Calculations on YZn3Al2 in Cmmm, No. 65 with DFT-r2SCAN yield a density of 5.402 g/cm3, an average nearest-neighbor distance of 2.663 Å, a unit-cell edge length a of 5.476 Å, a b-axis length of 9.200 Å, a cell length c of 4.137 Å and a mean first-shell distance at the Zn site of 2.793 Å. With DFT-r2SCAN, we obtain for NbTaAl in P63/mmc, No. 194 a density of 9.755 g/cm3, an average nearest-neighbor distance of 2.701 Å, a unit-cell edge length a of 4.656 Å, a cell length c of 5.456 Å and an average distance from the Nb site to its 11 nearest neighbors of 2.873 Å. With DFT-PBEsol, we obtain for Fe3InCd2 in P4/mmm, No. 123 a density of 9.067 g/cm3, an average nearest-neighbor distance of 2.794 Å, a unit-cell edge length a of 2.798 Å and an average distance from the In site to its 12 nearest neighbors of 2.792 Å. Calculations on Ag2ScAlSTe3 in P1, No. 1 with DFT-HSE06 yield a density of 4.905 g/cm3, an average nearest-neighbor distance of 2.509 Å, a unit-cell edge length a of 6.216 Å, a b-axis length of 6.254 Å, a cell length c of 7.477 Å and an average distance from the Sc site to its 4 nearest neighbors of 2.711 Å. Calculations on Ta2Ge in I4/mmm, No. 139 with DFT-r2SCAN yield a density of 14.16 g/cm3, an average nearest-neighbor distance of 2.815 Å, a unit-cell edge length a of 3.424 Å, a cell length c of 8.695 Å and an average distance from the Ge site to its 10 nearest neighbors of 2.834 Å. With DFT-r2SCAN, we obtain for CrVO4 in Cmmm, No. 65 a density of 4.787 g/cm3, an average nearest-neighbor distance of 1.892 Å, a unit-cell edge length a of 6.302 Å, a b-axis length of 6.393 Å, a cell length c of 2.875 Å and an average distance from the Cr site to its 6 nearest neighbors of 1.932 Å. Calculations on MoSe2 in P-3m1 with r²SCAN+D3(BJ) yield a density of 6.912 g/cm3, an average nearest-neighbor distance of 2.543 Å, a unit-cell edge length a of 3.302 Å, a cell length c of 6.458 Å and an average distance from the Mo site to its 6 nearest neighbors of 2.543 Å. In experiments on MoSe2 (hexagonal, P63/mmc), the density is 6.9806 g/cm³ (single crystal). With DFT-PBEsol, we obtain for B20 CrGe in P213, No. 198 (biaxial ε∥ = -3%, (001) plane) a density of 8.270 g/cm3, an average nearest-neighbor distance of 2.355 Å, a minimum first-shell coordination distance d_min of Ge of 2.355 Å, a longest center-to-vertex distance in the Ge coordination polyhedron of 2.956 Å and a relative change in the (001) interplanar spacing of 2.437 %. Calculations on Np2Rh2Al in P4/mbm, No. 127 with DFT-PBEsol yield a density of 12.48 g/cm3, an average nearest-neighbor distance of 2.675 Å, a unit-cell edge length a of 7.050 Å, a cell length c of 3.784 Å and an average distance from the Al site to its 4 nearest neighbors of 2.662 Å. Calculations on Hf3SnO8 in Cmmm with DFT-r2SCAN yield a density of 10.01 g/cm3, an average nearest-neighbor distance of 2.186 Å, a unit-cell edge length a of 7.197 Å, a b-axis length of 10.13 Å, a cell length c of 3.561 Å and an average distance from the Sn site to its 8 nearest neighbors of 2.188 Å. With DFT-r2SCAN, we obtain for LiZrIrSn in P-43m, No. 215 a density of 9.848 g/cm3, an average nearest-neighbor distance of 2.742 Å and a unit-cell edge length a of 6.510 Å. With DFT-r2SCAN, we obtain for antiperovskite Lu3AlC in Pm-3m, No. 221 a density of 8.857 g/cm3, an average nearest-neighbor distance of 2.560 Å, a unit-cell edge length a of 4.728 Å and an average distance from the Al site to its 12 nearest neighbors of 3.343 Å.